Computed values

Formula	System	Functional	Remark	Forward barrier from the adsorbed state [eV]	Energy of the transition state with respect to the infinitely separated reactants [eV]	Activation barrier for the reverse reaction, starting from the adsorbed products [eV]	Overall activation energy (maximum energy increase from any state to any later state, including desorption) [eV]
(101) face of α-cristobalite (SiO2) bearing 4.9 single silanols (≡Si–OH) per square nanometre	reaction O-TaCl2(OH)2* + H2O → O-TaCl(OH)3* + HCl (co-reactant's ligand exchange; following O-H* + TaCl5 → O-TaCl4* + HCl and then O-TaCl4* + H2O → O-TaCl3(OH)* + HCl and then O-TaCl3(OH)* + H2O → O-TaCl2(OH)2* + HCl; the grafted Ta is bonded to one O and one OH of the surface), 1.63 nm² surface cell	r2SCAN+rVV10	this method missed its lab check on barriers; the saddle may be that of another motion	0.93	0.06	0.03	1.48